[HSE06] Al_In-H complex near the a-Al2O3/a-In3GaZn2O8 interface, in the amorphous Al2O3, 0.1 Å away from interface 1 (remark: one site in one model; its depth differs with its charge; not checked against measurements): binding energy (positive if bound) relative to interstitial H 5.3 Å into the amorphous In3GaZn2O8 (Fermi level at the VBM of amorphous In3GaZn2O8) = -0.72 eV